| Crystal | Space group | Case | Method | Remark | Result |
|---|---|---|---|---|---|
| VW8 | I4/mmm | (100) surface, 18.8 Å film | DFT-PBEsol | - | density of states within about 0.2 eV of the Fermi energy 0.658 states/eV per atom |
| Zn2ZrGe2(100) surface | Cmcm | slab thickness = 7.6 Å | DFT-PBEsol | - | density of states within about 0.2 eV of the Fermi energy 0.466 states/eV per atom |
| HfTiV2N4 | R3m | - | DFT-r2SCAN | - | density of states within about 0.2 eV of the Fermi energy 0.566 states/eV per atom |
| Sc7Co2S2(010) surface | Imm2 | slab thickness = 6.8 Å | DFT-HSE06 | - | density of states within about 0.2 eV of the Fermi energy 0.815 states/eV per atom |
| AlB2 (aluminium diboride) | P6/mmm | - | optB88-vdW | - | density of states within about 0.2 eV of the Fermi energy 0.123 states/eV per atom |
| Y5CuTe4 | I4/m | (110) surface, 20.1 Å film | DFT (LDA) | doubtful: the average over energy may be far from the value at the Fermi level itself, and can even change the other way | density of states within about 0.2 eV of the Fermi energy 0.505 states/eV per atom |
| WPt4Cu3(100) surface | I4/mmm | slab thickness = 9.7 Å | DFT (LDA) | - | density of states within about 0.2 eV of the Fermi energy 0.680 states/eV per atom |
| Na6CdGe2(010) surface | C2/m | slab thickness = 7.8 Å | r2SCAN+SOC | - | density of states within about 0.2 eV of the Fermi energy 0.361 states/eV per atom |
| InTeS2(10-10) surface | R-3m | slab thickness = 5.4 Å | DFT-PBEsol | doubtful | density of states within about 0.2 eV of the Fermi energy 0.459 states/eV per atom |
| La2AgCu(110) surface | Pmc2_1 | slab thickness = 11.0 Å | DFT-PBEsol | - | density of states within about 0.2 eV of the Fermi energy 1.111 states/eV per atom |
| RuCo2CuAl4(100) surface | I4/mmm | slab thickness = 5.9 Å | DFT-PBEsol | - | density of states within about 0.2 eV of the Fermi energy 0.674 states/eV per atom; degree of spin polarisation around E_F -5.60 %; largest local spin magnetic moment μ_spin 0.601 Bohr magnetons |
| LaIr2SnSb | P4/nmm | (100) surface, 6.6 Å film | r2SCAN+SOC | - | density of states within about 0.2 eV of the Fermi energy 0.727 states/eV per atom |
| Fe3CoNi(110) surface | P4mm | slab thickness = 5.2 Å | DFT-PBEsol | - | density of states within about 0.2 eV of the Fermi energy 1.109 states/eV per atom; degree of spin polarisation around E_F -59.18 %; largest local spin magnetic moment μ_spin 2.953 Bohr magnetons |
| Ti3Sb | Pm-3m | - | DFT-PBEsol | - | density of states within about 0.2 eV of the Fermi energy 1.461 states/eV per atom; Fermi velocity averaged over the Fermi surface 2.350 10⁵ m/s |
| MgSc2Hf | R-3m | - | r2SCAN+SOC | - | density of states within about 0.2 eV of the Fermi energy 1.178 states/eV per atom; Fermi velocity averaged over the Fermi surface 1.923 10⁵ m/s |
| Hf2FeCu | Fm-3m | (110) surface, 4.5 Å film | DFT-PBEsol | - | density of states within about 0.2 eV of the Fermi energy 0.934 states/eV per atom; largest local spin magnetic moment μ_spin 0.000 Bohr magnetons |
| SrMg2Au4Al | R-3m | - | DFT-r2SCAN | - | density of states within about 0.2 eV of the Fermi energy 0.375 states/eV per atom |
| VPd(001) surface | P4/nmm | slab thickness = 17.8 Å | BEEF-vdW | - | density of states within about 0.2 eV of the Fermi energy 1.392 states/eV per atom |
| Ca3Ga4Al2 | C2/m | - | DFT-HSE06 | - | density of states within about 0.2 eV of the Fermi energy 0.291 states/eV per atom |
| Ba2LuWO6(110) surface | Fm-3m | slab thickness = 5.9 Å | N12 | - | density of states within about 0.2 eV of the Fermi energy 0.418 states/eV per atom |
| YNi2Ga | R-3m | (10-10) surface, 11.8 Å film | DFT-PBEsol | - | density of states within about 0.2 eV of the Fermi energy 0.629 states/eV per atom |
| NdCo2B2 | I4/mmm | - | DFT-HSE06 | - | density of states within about 0.2 eV of the Fermi energy 0.610 states/eV per atom; degree of spin polarisation around E_F 54.45 %; largest local spin magnetic moment μ_spin 3.197 Bohr magnetons |
| Ti4CrPd3 | P4/mmm | - | GAM | - | density of states within about 0.2 eV of the Fermi energy 1.204 states/eV per atom |
| Fe2Co2Al | R-3m | - | DFT-PBEsol | - | density of states within about 0.2 eV of the Fermi energy 0.567 states/eV per atom; degree of spin polarisation around E_F -21.28 %; largest local spin magnetic moment μ_spin 2.410 Bohr magnetons |